Density: theory against experiment

ZrSe2 (P-3m1)
- calculated, PBE+D3(BJ): 5.672 g/cm³
- calculated, PBE: 4.81 g/cm³
- calculated, HSE06: 4.89 g/cm³
- calculated, vdW-DF-cx: 5.61 g/cm³
- calculated, HSE06+D3: 5.81 g/cm³
- lab: 5.48 g/cm³ (hexagonal)
- lab: 5.47 g/cm³

NaCl-type NdTe
- calculated, PBE: 6.746 g/cm³
- calculated, r2SCAN+rVV10: 7.12 g/cm³
- calculated, PBEsol: 7.34 g/cm³
- calculated, r2SCAN: 7.02 g/cm³
- lab: 7.4 g/cm³ (cubic, theoretical density)

orthopyroxene-type MnGeO3
- calculated, r2SCAN+U: 4.75 g/cm³
- lab: 4.777 g/cm³ (orthopyroxene, calculated from lattice constants, X-ray diffraction)

EuGeS3 (P-1)
- calculated, r2SCAN+rVV10: 4.34 g/cm³
- lab: 4.24 g/cm³ (triclinic, X-ray density)
- lab: 4.25 g/cm³ (triclinic, calculated from X-ray cell)